Simulation summary

At the DFT-PBEsol level, randomly placed Pd atoms on Ta sites in Ta (Im-3m) (3.0 per 100 lattice sites) shows a typical Pd–Pd NN distance of 4.72 Å, a typical shortest Pd–Ta distance for each Pd atom of 2.82 Å and a typical Ta–Ta NN distance of 2.81 Å.